Simulation summary

Task: estimate the r2SCAN result for Zn2Cu4La3 (C2/m).
Answer: shear modulus G 13.7 GPa, E 38.4 GPa, Poisson ratio 0.40, ρ 6.93 g/cc, B 60.4 GPa and elastic anisotropy (universal index) 0.35

Q: What does r2SCAN give for Ti6SiBi2 (P-62m)?
A: The mean atoms-in-molecules (AIM) basin volume for Ti is 13.2 Å³, the mean atoms-in-molecules (AIM) basin volume for Si is 24.0 Å³ and the mean atoms-in-molecules (AIM) basin volume for Bi is 32.3 Å³.

Task: estimate the r²SCAN+rVV10 shifted to the HSE06 gap result for UBi2Tl2Se6 (C2/m).
Answer: RI at 589 nm (37° from the c axis) 3.19, refractive index n_b at 589 nm 3.37 and refractive index for 589 nm light polarised at an angle of 19° to the a-axis 3.46

Q: What does r²SCAN shifted to the HSE06 gap give for LuLa2SbO7 (Imma)?
A: The refractive index n along [100] at λ = 589 nm is 1.98, the refractive index n_b at 589 nm is 1.99 and the c-axis refractive index at 589 nm is 1.99.

Task: estimate the r²SCAN+rVV10 result for NpZn2RbCl8 (R-3).
Answer: valence-band separation E_v1 − E_v2 within the VBM spin channel 0.10 eV and absolute energy difference between the majority- and minority-spin VBMs 1.60 eV

Task: estimate the r2SCAN result for Ga8Cu4Ca (I4/mmm).
Answer: volume per atom 15.3 Å³ per atom

Task: estimate the r2SCAN result for Ti2TaCo3 (P4/mmm).
Answer: volume per atom 13.7 Å³ per atom

Q: What does r2SCAN give for AlPdO2 (R-3m)?
A: The V_zz(Al) is 0.95 ×10²¹ V/m², the EFG asymmetry parameter η at the Al site is 0.00, the size of the Al NMR quadrupolar coupling C_Q is 3.36 MHz, the position of the highest-frequency peak in the aluminum NQR spectrum is 1.01 MHz, the V_zz(O) is 5.72 ×10²¹ V/m² and the EFG asymmetry parameter η at the O site is 0.00.

Q: What does r²SCAN+rVV10 give for C10H8Cl2O4 (P-1)?
A: The per-atom electron population of the occupied Cl(3p) states is 5.0 and the centroid of the occupied Cl 3p PDOS (E_VBM = 0) is -2.89 eV.

Task: estimate the r2SCAN result for NpCuF6 (P-1).
Answer: J_s 0.20 T

Task: estimate the r2SCAN result for SrCaAs2O7 (P-1).
Answer: size of the Ca NMR quadrupolar coupling C_Q 2.80 MHz and position of the highest-frequency peak in the calcium NQR spectrum 0.539 MHz

Q: What does r2SCAN give for InZnAuPd (F-43m)?
A: The volume per atom is 16.7 Å³ per atom.

Q: What does r2SCAN give for YPtB4 (I4/mmm)?
A: The DOS at the Fermi level (SOC included) is 0.18 per eV per atom and the cohesive energy with SOC is 6.33 eV atom⁻¹.

Task: estimate the r2SCAN result for UBiCsO6 (Imma).
Answer: minimum U–O interatomic distance 2.05 angstrom, minimum Bi–O interatomic distance 2.08 angstrom and minimum Cs–O interatomic distance 3.20 angstrom

Q: What does r2SCAN give for Ga6Ir5Ni (P2/m)?
A: The per-atom electron population of the occupied Ga(4p) states is 2.2 and the barycentre of the filled part of the Ga 4p band referenced to the Fermi energy is -5.26 eV.

Q: What does r2SCAN give for Zn6RuSr2 (P-3m1)?
A: The average Sr Bader charge is 1.32 e, the average Ru Bader charge is -0.96 e and the average Zn Bader charge is -0.28 e.